Simulation summary

We ran r2SCAN+rVV10 on monoclinic C7H2NBr3 (P21/m) and found that its theoretical band-gap energy is 3.22 eV.
When Cs3Al2S4Br (C2/m) is calculated with GGA-PBE, the theoretical band-gap energy is 2.89 eV.
When tetragonal Cs3Pb2F11 (I4/mmm) is calculated with r²SCAN, the theoretical band-gap energy is 4.11 eV.
We ran r²SCAN on monoclinic Ra3BaSi2O4 (P21/m) (nonmagnetic calculation) and found that its theoretical band-gap energy is 0.93 eV.
We ran DD-r2SCANH with spin-orbit coupling on orthorhombic K3CuC4 (Ibam) and found that its theoretical band-gap energy is 5.59 eV.
We ran r2SCANh on monoclinic BaZn(CO3)2 (P21/m) and found that its theoretical band-gap energy is 5.49 eV.
When rhombohedral U2B2C (R-3m) is calculated with r²SCAN, the theoretical band-gap energy is 0.00 eV.
We ran HSE on monoclinic KNaB2O4 (P21/m) and found that its theoretical band-gap energy is 5.70 eV.